DFT results

gas-phase ion-pair formation e⁻ + ZnH(tBu) → Zn(tBu)⁺ + H⁻ + e⁻ by r2SCAN-D4//ωB97X-D3(BJ) (remark: not checked against measurements) => 0 K thermochemical threshold energy 9.03 eV
substitutional chlorine on the sulfur sublattice of an unsupported 2H-WS2 monolayer at 4% tensile biaxial strain by rev-vdW-DF2 => q at E_F = E_VBM + E_g/2 1 e
PbTe in Fm-3m, slip by 1/2[1-10] on (110) by HSE06 on r2SCAN geometries (remark: not checked against measurements; the crystal is soft or unstable, so it depends on the cell's height) => γ_usf with in-plane atomic positions held fixed and relaxation along the plane normal 292 mJ/m²
the reaction 3/2 Zn(C2H5)2(g) + 1/2 [RhCl3]2(g) → Rh(s) + 3/2 ZnCl2(g) + 3/2 C2H4(g) + 3/2 C2H6(g) by CCSD(T) with measured sublimation enthalpies => enthalpy change of the reaction at 298 K -4.75 eV
CHCHCCCH adsorbed at the (011) face of IrSi with Si termination (axis convention b < a < c) by RPBE//rev-vdW-DF2 (remark: the same calculation in rev-vdW-DF2 missed its lab check) => E_f (vs. CH4(g), H2(g)) 7.70 eV
one Xe atom on free-standing graphene with a six-atom hole (one ring) whose 6 rim atoms each carry one H by transition-state theory on RPBE-D3(0) on r2SCAN+rVV10 geometries (remark: not checked against measurements; rough, by a factor of ten or more; no tunnelling) => log10 of the permeation rate per pore in s⁻¹ from the gas at 1 bar and 25 °C -59.3, log10 of the permeation rate per pore in s⁻¹ from the gas at 1 bar and 400 °C -23.2
the reaction NH3* → NH2* + H* on Mo(110) precovered with 6.2 Br per nm², 1.12 nm² cell by harmonic transition-state theory on rev-vdW-DF2 (remark: this method missed its lab check on clean surfaces' barriers) => base-10 logarithm of the forward reaction rate constant in s⁻¹ at 200 °C 3.6, base-10 logarithm of the forward reaction rate constant in s⁻¹ at 300 °C 5.2, base-10 logarithm of the forward reaction rate constant in s⁻¹ at 400 °C 6.3, common logarithm of the rate constant of the back reaction in s⁻¹ per site, at 300 °C and unit coverages -0.4
gas-phase dissociative ionization e⁻ + Cu(NMe2)2 → Cu(NMe2)⁺ + NMe2 + 2 e⁻ by ωB97M-V//ωB97X-D3(BJ) (remark: not checked against measurements; a structure keeps a stray imaginary mode) => 0 K thermochemical threshold energy 9.13 eV
gas-phase reaction Ga(tfac)3 → Ga(tfac)2 + tfac, tfac: trifluoroacetylacetonato by ωB97M(2)//PBE0-D3(BJ) (remark: not checked against measurements) => bond dissociation enthalpy at 298 K 410.7 kJ mol⁻¹
L10 CuAu in P4/mmm, r2SCAN structure by hybrid DFT (HSE06) (remark: the lattice has imaginary phonons at 295 K in one or more functionals) => Fermi velocity averaged over the Fermi surface 14.7 ×10⁵ m/s
initially bare Al(110), after adsorbing 17.8 Cl per nm², reaction Cl(g) → Cl(surface), 0.90 nm² cell by rev-vdW-DF2//r2SCAN+rVV10 (remark: r2SCAN+rVV10 missed its lab check; a rebuilt layer, which a real surface needn't reach) => avg. reaction energy, zero to current coverage -3.62 eV
one K atom on free-standing monolayer 1H-WS2 with two neighbouring empty S columns, where it lands by r2SCAN+rVV10 (remark: this method missed its lab check) => atom-to-midplane distance of the sheet 3.33 Å
isolated neutral Rh–In atom pair, lowest electronic state found, positive if the In end is positive by scalar-relativistic r2SCAN => dipole moment at R = 0.35 Å -0.58 D, dipole moment at R = 0.4 Å -1.96 D, dipole moment at R = 0.45 Å -2.04 D, dipole moment at R = 0.5 Å -2.59 D, dipole moment at R = 0.6 Å 1.56 D, dipole moment at R = 0.7 Å 0.94 D
dissociation of adsorbed CH2CH into adsorbed CH2C and an adsorbed H atom on Si-terminated MnP-type RhSi(011) (axes b < a < c) by RPBE//rev-vdW-DF2 (remark: not checked against measurements) => surface reaction energy ΔE, each adsorbate in its own cell 0.73 eV
the reaction Ru(hfac)* → Ru(CF3C(O)CC(CF3)O)* + H* on Ru(0001), hfac: hexafluoroacetylacetonate by r2SCAN+rVV10//rev-vdW-DF2 (remark: the same calculation in rev-vdW-DF2 missed its lab check) => energy barrier for the surface reaction from the adsorbed initial state 0.45 eV
BBB surface species on a NiSi2(111) slab with silicon termination by r2SCAN+rVV10//rev-vdW-DF2 (remark: the same calculation in rev-vdW-DF2 missed its lab check; the surface itself rearranges) => E_f (vs. BH3(g), H2(g)) -0.35 eV